DFT results

At the r²SCAN+rVV10//rev-vdW-DF2 level, the elementary step MoO2Br2* → MoO2Br* + Br* on Si-covered Mo(110) with 10.7 preadsorbed Si atoms per nm² (surface cell area 1.12 nm²) (remark: the same calculation in rev-vdW-DF2 missed its lab check on clean surfaces' barriers; no saddle, as the path falls straight to the products; the top lies below the separated reactants or products) shows a maximum energy along the proposed reaction path, relative to the gas-phase reactant of -2.91 eV.